First-principles data

compound  symmetry  system  functional  remark  E_f [eV]
VLaO4  No. 88  neutral La vacancy defect, 48-atom supercell, referenced to the pure elements  r²SCAN+D3(BJ)  -  16.04
In3Cu2Y3  No. 157  neutral In vacancy defect, 24-atom supercell, referenced to the pure elements  HSE  doubtful: it includes the strain energy of another functional's geometry  1.96
Ga6ZnCa2  No. 12  neutral Ga-on-Zn antisite, 36-atom supercell, referenced to the pure elements  GGA-PBEsol  -  -0.04
Co7Zr4Ge6  No. 229  neutral Co vacancy defect (4-fold site), 34-atom supercell, referenced to the pure elements  MACE-MPA-0 (machine-learned potential)  -  1.32
NbTa2HfN4  No. 156  neutral Ta vacancy defect (site 2 of 2), 32-atom supercell, referenced to the pure elements  HSE  doubtful: it includes the strain energy of another functional's geometry  2.53
Al2Ga2In3As7  No. 1  neutral In vacancy defect (site 1 of 3), 28-atom supercell, referenced to the pure elements  GGA-PBEsol  doubtful  3.16
AgRbSiF6  No. 149  neutral F interstitial, 27-atom supercell, referenced to the pure elements  SevenNet-0 (machine-learned potential)  -  -1.47
CuRh2Zr  No. 123  neutral Zr vacancy defect, 32-atom supercell, referenced to the pure elements  r²SCAN  -  5.27
Ga3Ba4Ge  No. 25  neutral Ga vacancy defect (site 1 of 3), 32-atom supercell, referenced to the pure elements  PET-MAD-S 1.6 (machine-learned potential)  -  1.62
SnNb2Ti  No. 131  neutral Sn vacancy defect, 32-atom supercell, referenced to the pure elements  BLYP  doubtful: it includes the strain energy of another functional's geometry  2.55
InZnAu14  No. 123  neutral In interstitial, 32-atom supercell, referenced to the pure elements  SevenNet-0 (machine-learned potential)  doubtful: the cell, or its vacuum, may be too small for this result  1.24
AlRuBa2O6  No. 166  neutral Ru-on-Al antisite (site 2 of 2), 40-atom supercell, referenced to the pure elements  GGA-PBEsol  not the ground state; doubtful  4.43
GaNiRuMg  No. 216  neutral Ni-on-Ga antisite, 32-atom supercell, referenced to the pure elements  r²SCAN+rVV10  doubtful: it includes the strain energy of another functional's geometry  2.00
Al4ZnMgO8  No. 160  neutral Al vacancy defect (4-fold site), 56-atom supercell, referenced to the pure elements  MS0  doubtful: it includes the strain energy of another functional's geometry  9.82
Nb4Ta4CN3  No. 156  neutral N interstitial, 48-atom supercell, referenced to the pure elements  r²SCAN+SOC  doubtful: it includes the strain energy of another functional's geometry  -1.58
W2P3  No. 12  neutral interstitial O atom, 30-atom cell, W-rich growth conditions  r²SCAN  -  0.41